Computed values

formula; space group; case; theory; result
Sc5Pd4Si6; C2/m; titanium substituting for scandium (Ti_Sc) (12-fold site), on 1 of 10 sublattice sites; r2SCAN+D3(BJ); D(E) averaged from about 0.4 eV below to about 0.4 eV above E_F 0.300 states/eV per atom
Sb4AsTe7; P-3m1; -; rVV10; "second-order elastic constant C33 44.07 GPa; second-order elastic constant C44 20.22 GPa; VRH Poisson's ratio 0.352"
VNi; P4/mmm; (110) surface, 10.6 Å film; MEAM (force field); surface energy per unit area 2.1 J m⁻²
Al8N4AsP3; Cm; -; r2SCAN; "mean bond length at the P site for 4-fold coordination 2.308 Å; mean bond length at the As site for 4-fold coordination 2.358 Å"